First-principles data

Q: What does PBEsol give for Cu₂NiPt (No. 123)?
A: The minimum optical phonon frequency ω_min at the Γ point (imaginary modes negative) is 141.5 cm^-1.

Task: estimate the PBEsol result for LaYBi₂ (No. 166) (-0.5% biaxial strain in the (10-10) plane).
Answer: minimum optical phonon frequency ω_min at the Γ point (imaginary modes negative) 85.51 cm^-1